Calculated properties

Compound  Space group  Case  Theory  Remark  Result
HfO2  Pca21  Ti on Hf's site next to a vacancy of O, charge +1, spin 1/2, on the O site with 4 Hf at a mean 2.18 Å, about C1 symmetry, nucleus: O with 2 Hf at 2.05 to 2.09 Å and 1 Ti at 2.14 Å, 2.14 Å from the atom with the most spin  DFT-HSE06  the electron may be partly the host's own  principal ¹⁷O hyperfine value (smallest in size) -2.94 MHz; principal ¹⁷O hyperfine value (middle in size) 3.91 MHz; principal ¹⁷O hyperfine value (largest in size) 4.43 MHz; core-polarization part of the isotropic ¹⁷O hyperfine coupling 0.46 MHz
La-incorporated HfO2/SiO2 on Si(001)  -  Si atom (bonded to 1 P at 2.33 Å and 3 Si at 2.35 to 2.37 Å; bonded to the added P; 1.8 Å into the Si from the Si/SiO2 interface at the channel's lower face) at a Si dangling bond (backed by two Si and one O) with P in place of the Si (charge 0; 0.3 Å into the Si from the Si/SiO2 interface at the channel's lower face) in a stack  PBEsol ΔSCF on HSE06 geometries  atoms' shifts narrowly missed their lab check; one small model of the interface; the frozen core made Si's shifts 12% too large in test molecules  core-level Si 2p binding-energy shift (relative to the mean line inside the Si without the defect) 0.02 eV; initial-state part of the Si 2p shift (relative to the mean line inside the Si without the defect) -0.07 eV; final-state (screening) part of the Si 2p shift (relative to the mean line inside the Si without the defect) 0.09 eV
out-diffusion of oxygen at the (10-10) face of ruthenium  -  14.4 O/nm² adlayer (10 per cell), initial state: weakest-bound atom at its most stable site up to 2.15 Å deep, final state: at its most stable surface site, others adsorbed throughout  BEEF-vdW on rescaled rev-vdW-DF2 geometries  not checked against measurements  overall barrier (without zero-point energy) 0.66 eV
CH2C(ads) → CHC(ads) + H(ads) on Al3Ti(110) (Al termination, C precoverage 10.7 nm⁻²)  -  surface cell area 1.4 nm²  optB88-vdW//rev-vdW-DF2  the same calculation in rev-vdW-DF2 missed its lab check on clean surfaces' barriers; the surface itself rearranges; the layer rearranges into a higher form than its reference, and a lower one may exist; the layer rearranges into a lower form than its reference; the layer has a lower arrangement that the search missed; counts from the reactant's rearranged layer; may include a further rebuilding of the surface  reverse activation barrier from the separately adsorbed products 0.96 eV
VCl4 + SiHCl3 → V(SiCl3)Cl3 + HCl (silylation, gas phase)  -  -  PBE0-D3(BJ)//ωB97X-D3(BJ)  not checked against measurements  reaction enthalpy at 298 K 98.7 kJ/mol
hexagonal La2O3  P-3m1  Mn on La's site, charge -1, spin 5/2, about C3v symmetry, nucleus: Mn with 4 O at 2.08 to 2.15 Å, part of the defect and with the most spin  DFT-HSE06  transition-metal guests' couplings missed their lab check; the orbital term is left out, and may be large  isotropic ⁵⁵Mn hyperfine coupling a -117 MHz; axial ⁵⁵Mn hyperfine coupling b (A∥ = a + 2b) -1.84 MHz
initially clean Si(100)-p(2×2) with buckled dimers after adsorption of 6.8 I atoms per nm²  -  1.18 nm² surface cell  HSE06//r2SCAN+rVV10  r2SCAN+rVV10 missed its lab check on level shifts  highest occupied level of the slab's upper half (relative to vacuum) -5.81 eV; lowest unoccupied level of the slab's upper half (relative to vacuum) -4.21 eV
thermal ALD of Ir on Ir(111) from Ir(CH2CHCH2)(CO)3, then O3  -  doses: 10 Pa for 2 s then 100 Pa for 10 s, with 5 s purges  a mean-field microkinetic model on RPBE//rev-vdW-DF2 (worse than guessing on published processes)  this model missed its lab check; the model has no sink for the precursor's carbon, so any that stays limits growth; saturation is unsure, as dense layers rebuild the surface; the window has gaps  lowest temperature of the ALD window (scanned from 50 to 400 °C) 50 °C
wurtzite GaN  P63mc  interstitial F next to interstitial H, net spin 0 μB at charge +2 and 1 μB at charge +1  DFT-HSE06  the same atoms are lower as another defect; it has rearranged away from the named sites  mass-weighted displacement ΔQ between the charge states (+2/+1) 7.87 amu^½ Å; largest displacement of an atom between the charge states (+2/+1) 1.01 Å
wurtzite ZnO  P63mc  Te on O's site, charge +1, spin 1/2, about C1 symmetry, nucleus: Zn with 3 O at 1.93 to 1.94 Å and 1 Te at 2.53 Å, 2.53 Å from the atom with the most spin  r2SCAN on HSE06 geometries  the isotropic part lacks core polarization  isotropic ⁶⁷Zn hyperfine coupling a -12.3 MHz; axial ⁶⁷Zn hyperfine coupling b (A∥ = a + 2b) 3.45 MHz
gas-phase oxidative addition MoHCp(CO)2 + Si2H6 → MoH(SiH3)2Cp(CO)2  -  -  PW6B95-D3(BJ)//ωB97X-D3(BJ)  the same calculation in ωB97M-V missed its lab check on activation energies  activation enthalpy at 298 K (from separated reactants, singlet path) -45.1 kJ/mol
alpha-quartz silicon dioxide  P3221, #154  hydrogen–nitrogen complex (H_i–N_O), μ_tot(q = -1) = 1 μB, μ_tot(q = -2) = 0 μB, q = -2 in a metastable atomic configuration  DD-r2SCAN  one charge is never the lowest (negative U); the pair isn't bound at some charges  transition level above valence band (-1/-2) 8.04 eV; transition level below conduction band (-1/-2) 2.54 eV
reaction Al(dmap)Cl* → AlCl* + dmap* on Al-terminated NiAl(100)  -  dmap: 1-dimethylamino-2-propoxide  optB88-vdW//rev-vdW-DF2  the same calculation in rev-vdW-DF2 missed its lab check; DFT didn't follow the whole path  activation barrier from the adsorbed reactant 0.69 eV
2H polytype of WSe2 (P63/mmc) with sulfur replacing 6.25% of the selenium (2.0×10²¹ dopant atoms per cm³)  -  non-SOC calculation, bulk layered phase, ordered array of charge-neutral dopants, undoped lattice constants from r2SCAN+rVV10  HSE06 on r2SCAN+rVV10 geometries  not checked against measurements  band velocity relative to the undoped band's (corrected for the array's band folding, conduction band, at the level that one electron per dopant would reach) 0.98; spectral weight kept by the unfolded band (conduction band, at the level that one electron per dopant would reach) 94 %; share of the band on S (conduction band, at the level that one electron per dopant would reach) 1.6 %; share of the band on the replaced atom before doping (conduction band, at the level that one electron per dopant would reach) 2.3 %
pristine Mo(110) slab  -  band of the in-plane vibration of H bonded to three Mo (mixed with the up-and-down vibration of H bonded to three Mo; the 3rd highest in wavenumber of 3 such; 2 modes per cell) at the reacting site before the step SiH2* → SiH* + H* (earlier: SiH4 dissociates at its bond to H, then the fragment gives H to the face), cell area 1.1 nm²  r2SCAN+rVV10  such values missed their lab check in r2SCAN+rVV10  harmonic wavenumber (intensity-weighted mean) 790 cm-1; harmonic wavenumber with D in place of H 559 cm-1
gallium(III) arsenide  -  tin–arsenic complex (Sn_Ga–As_Ga), q = +1  DFT-r2SCAN  such values missed their lab check, which had only other elements; one k-point can split like atoms by about 0.3 eV  initial-state Ga 2p binding-energy shift from the perfect crystal (one atom 3.5 Å from the defect's centre) 0.33 eV; initial-state Ga 2p binding-energy shift from the perfect crystal (one atom 3.8 Å from the defect's centre) 0.04 eV; initial-state Ga 2p binding-energy shift from the perfect crystal (mean over 2 atoms 4.5 Å from the defect's centre) 0.17 eV; initial-state Ga 2p binding-energy shift from the perfect crystal (one atom 5.0 Å from the defect's centre) 0.16 eV
free-standing Hf0.5Zr0.5O2 slab (parent phase: monoclinic P21/c, orientation: (011), cation layers: 8)  -  alternating Hf and Zr planes, 3 HCl adsorbed per 38 Å² cell on each surface  r2SCAN+rVV10  not checked against measurements; some molecules are loosely bound and turn easily; sensitive to the arrangement of H  magnitude of the difference between its faces' vacuum levels 0.78 eV; change in ionisation energy from the bare film (from the bulk band edge, mean of both faces) 2.07 eV
gas-phase dissociative electron attachment e⁻ + BMe2(dmp) → BMe(dmp) + CH3⁻  -  dmp: 3-dimethylaminopropyl  CCSD(T)//ωB97X-D3(BJ)  not checked against measurements  thermochemical threshold energy at 0 K 4.00 eV
gallium zinc oxide (amorphous, 1 Ga per 5 Zn)  -  O atom (bonded to 1 Ga and 2 Zn; 2.57 Å from the defect) at interstitial H (charge -1; as H on metal; nearest metals Zn at 1.6 Å, Zn at 1.6 Å, Zn at 2.8 Å, Zn at 2.9 Å and Zn at 3.2 Å)  LAK on r2SCAN geometries  such values missed their lab check; a learned potential made the glass; usually not the lowest form at this charge; includes a lasting rearrangement of the glass  quadrupole coupling C_Q of ¹⁷O 4.36 MHz
exit-channel complex of the gas-phase TaHI4 + AlH3 → TaH2I3 + AlH2I ligand exchange  -  calculated as a singlet  ωB97X-D3(BJ)  -  Al-I distance (bond that the reaction forms) 2.48 Å; Al-I Mayer bond order (bond that the reaction forms) 1.12
a single Ta adatom at an A step (with a square microfacet) of Re(0001)  -  -  transition-state theory on PBEsol with r2SCAN+rVV10's prefactor  the same calculation in r2SCAN+rVV10 missed its lab check on barriers  rate per path of hopping on the terrace (25 °C) 4.3e+06 s⁻¹; rate per path of hopping on the terrace (100 °C) 6e+07 s⁻¹; rate per path of hopping on the terrace (250 °C) 1.2e+09 s⁻¹; rate per path of hopping on the terrace (400 °C) 6.2e+09 s⁻¹
RuTi  Pm-3m, #221  vacancy-mediated silver diffusion, on the Ti sublattice, in a pair with one Ti vacancy  DFT-r2SCAN  -  Bader charge of Ag (in the lowest state) -0.37 e; magnetic moment of Ag (in the lowest state) 0 μB; relaxation volume (in the lowest state) -4.3 Å³; shortest Ag-Ru distance (in the lowest state) 2.75 Å; shortest Ag-Ti distance (in the lowest state) 2.97 Å
hafnium mononitride  Fm-3m, #225  under [110] uniaxial tensile stress  DFT-r2SCAN  -  true tensile stress (at 15% tensile strain) 39.8 GPa; true tensile stress (at 17.5% tensile strain) 42.6 GPa
gaseous SnH2(NCMe)  -  name: (acetonitrile)dihydridotin  binary-encounter-Bethe (BEB) theory on G0W0 levels//ωB97X-D3(BJ)  this method missed its lab check  peak total electron-impact ionization cross section 12.5 Å²